Compound; Symmetry; Case; Theory; Remark; Result
cotunnite-type SrH2; -; Sr-site K, site fraction 1/8; r²SCAN+D4; doubtful; "net spin magnetization integrated over the cell 0.247 μB; maximum local spin moment 0.013 μB"
orthorhombic BP; Imm2, no. 44; neutral B vacancy, 32-atom supercell at -1.2% (110) epitaxial strain; PW91; doubtful: the moment doesn't fit the electron count, so bands are partly filled on this k-mesh; "net spin magnetization integrated over the cell 1.669 μB; maximum local spin moment 0.274 μB"
trigonal GaBP2; P3m1, no. 156; neutral P interstitial, cell size N_atoms = 36; LDA; doubtful; "net spin magnetization integrated over the cell 0.230 μB; maximum local spin moment 0.059 μB"
orthorhombic GeSiO4; Cmmm, no. 65; O-site Cl (next to 1 Ge and 2 Si), site fraction 1/16; HSE06+D3(BJ); doubtful; "net spin magnetization integrated over the cell 0.000 μB; maximum local spin moment 0.000 μB"
hexagonal HCdOCl; P63mc, no. 186; Cl-site S, site fraction 1/8; PBE; -; "net spin magnetization integrated over the cell 0.999 μB; maximum local spin moment 0.415 μB"
rhombohedral CuCrS2; R3m, no. 160; neutral S-on-Cu antisite, cell size N_atoms = 28; r2SCAN; -; "net spin magnetization integrated over the cell 20 μB; maximum local spin moment 2.785 μB"
monoclinic HfTi2VO8; Pm, no. 6; neutral O vacancy (site 8 of 8), cell size N_atoms = 24; PBEsol+U; -; "net spin magnetization integrated over the cell 2.001 μB; maximum local spin moment 1.001 μB"
GaAl4P5; Cm; neutral P vacancy (site 2 of 5), 30-atom cell; PBE; doubtful; "net spin magnetization integrated over the cell 0.375 μB; maximum local spin moment 0.045 μB"
tetragonal Li6CoCl8; I4/mmm, no. 139; Li-site Zn, site fraction 1/12; PBE; -; "net spin magnetization integrated over the cell 5 μB; maximum local spin moment 2.205 μB"
orthorhombic Y2Sc4In2CN7; Fdd2, no. 43; pair in the far arrangement; r2SCAN; doubtful: the moment doesn't fit the electron count, so bands are partly filled on this k-mesh; "net spin magnetization integrated over the cell 1.26 μB; maximum local spin moment 0.230 μB"
SiGe5N8; Pm; neutral N vacancy (site 3 of 8), 28-atom cell; r2SCAN; doubtful; "net spin magnetization integrated over the cell 0.497 μB; maximum local spin moment 0.077 μB"
monoclinic Al5P3As2; Cm, no. 8; neutral As vacancy (site 2 of 2), cell size N_atoms = 30; PBEsol; doubtful; "net spin magnetization integrated over the cell 0.323 μB; maximum local spin moment 0.024 μB"
tetragonal Zn2SiGeAs4; I-4, no. 82; Ge-site Bi, site fraction 1/4; PBEsol; doubtful; "net spin magnetization integrated over the cell 0.107 μB; maximum local spin moment 0.009 μB"
rutile TiO2; P42/mnm; neutral Ti vacancy, 24-atom cell; LDA; doubtful: the moment doesn't fit the electron count, so bands are partly filled on this k-mesh; "net spin magnetization integrated over the cell 3.61 μB; maximum local spin moment 0.394 μB"
tetragonal MnS; I-4m2, no. 119; neutral N at an interstitial site, cell size N_atoms = 32; r²SCAN+rVV10; -; "net spin magnetization integrated over the cell 1 μB; maximum local spin moment 4.126 μB"
trigonal Mo2S3Te; P3m1, no. 156; neutral Mo-on-Te antisite, cell size N_atoms = 24; r²SCAN+rVV10; -; "net spin magnetization integrated over the cell 2 μB; maximum local spin moment 1.631 μB"
hexagonal WSSe; P-6m2, no. 187; neutral W vacancy (next to 6 S), cell size N_atoms = 24; PBE0; -; "net spin magnetization integrated over the cell 0.000 μB; maximum local spin moment 0.000 μB"
cubic K4ICl3; Pm-3m, no. 221; neutral K vacancy (next to 6 Cl), cell size N_atoms = 32; PBEsol; doubtful; "net spin magnetization integrated over the cell 0.246 μB; maximum local spin moment 0.022 μB"
In4Ga4SSe7; P3m1; Zn substituting for In (site 2 of 4), 25% Zn; HSE06; doubtful; "net spin magnetization integrated over the cell 0.125 μB; maximum local spin moment 0.086 μB"
ScZnInO4; R3m; neutral Sc vacancy, 28-atom cell; LDA; -; "net spin magnetization integrated over the cell 3 μB; maximum local spin moment 0.385 μB"
tetragonal In4Ga3AlN8; P-4, no. 81; neutral Ga vacancy (site 2 of 2), cell size N_atoms = 32; RPBE; -; "net spin magnetization integrated over the cell 1.023 μB; maximum local spin moment 0.107 μB"
monoclinic CoC2N2S2; C2/m, no. 12; neutral Co vacancy, cell size N_atoms = 28; PBE; -; "net spin magnetization integrated over the cell 1.002 μB; maximum local spin moment 0.446 μB"
chalcopyrite CuInSe2; -; neutral Cu-on-In antisite, cell size N_atoms = 32; PBEsol; doubtful; "net spin magnetization integrated over the cell 0.321 μB; maximum local spin moment 0.030 μB"
cubic Cs2SnI6; Fm-3m, no. 225; neutral Cs vacancy, cell size N_atoms = 36; PBE0; doubtful; net spin magnetization integrated over the cell 1 μB
In2PAs; P-4m2; neutral As vacancy, 32-atom cell; PBEsol; doubtful; "net spin magnetization integrated over the cell 0.494 μB; maximum local spin moment 0.028 μB"
MgZn2O3; C2/m; neutral Zn vacancy (site 2 of 2), 24-atom cell; PBEsol; -; "net spin magnetization integrated over the cell 1.966 μB; maximum local spin moment 0.118 μB"
half-Heusler TiPtGe; F-43m, no. 216; neutral Ti interstitial, cell size N_atoms = 48; PBEsol; doubtful: the moment doesn't fit the electron count, so bands are partly filled on this k-mesh; "net spin magnetization integrated over the cell 2.222 μB; maximum local spin moment 0.878 μB"
tetragonal CrN; I4/mmm, no. 139; N-site O, site fraction 1/16; AM05; -; "net spin magnetization integrated over the cell 0.322 μB; maximum local spin moment 2.186 μB"
InGa2Al3N6; P1; neutral N vacancy (site 1 of 6), 24-atom cell; LAK; doubtful: the moment doesn't fit the electron count, so bands are partly filled on this k-mesh; "net spin magnetization integrated over the cell 0.500 μB; maximum local spin moment 0.165 μB"
CsCl-type CsI; -; neutral I interstitial, cell size N_atoms = 32; PBE; doubtful; net spin magnetization integrated over the cell 1 μB
rhombohedral GeSi13; R3m, no. 160; neutral Si vacancy (site 10 of 13), cell size N_atoms = 42; PBEsol; doubtful; "net spin magnetization integrated over the cell 0.104 μB; maximum local spin moment 0.011 μB"
trigonal GaAl2N3; P3m1, no. 156; neutral N vacancy (next to 1 Al and 3 Ga), cell size N_atoms = 24; HSE06; doubtful; "net spin magnetization integrated over the cell 0.500 μB; maximum local spin moment 0.073 μB"